Computed values

Compound & Case & Method & Remark & log10 of the net turnover frequency in s⁻¹ at 150 °C, neglecting competing reactions & log10 of the net turnover frequency in s⁻¹ at 250 °C, neglecting competing reactions & log10 of the net turnover frequency in s⁻¹ at 350 °C, neglecting competing reactions \\
\hline
NH$_2$/NH-terminated amorphous Si$_3$N$_4$ (4.3 NH$_2$/nm², 4.3 NH/nm²) & reaction [C5H7O2]* + Ti(NMe2)4 → NMe2* + [C5H7O2]Ti(NMe2)3 (Ti(NMe2)4 = tetrakis(dimethylamido)titanium) at a full inhibitor layer of acetylacetone (enol) (bound by Hacac + NH2* → C5H7O2* + NH3; 3.4 per nm²), 1.16 nm² supercell, gas pressure 10 Pa & transition-state theory on HSE06-D3(BJ)//r2SCAN+rVV10 & not checked against measurements; from a constrained structure, not a true saddle; its edge-sharing tetrahedra may be unusually reactive; one patch of a glass that a learned potential made; the final products' energy is unknown; the slab has a lower form; with estimated vibrations & -64.8 & -53.2 & -45.3 \\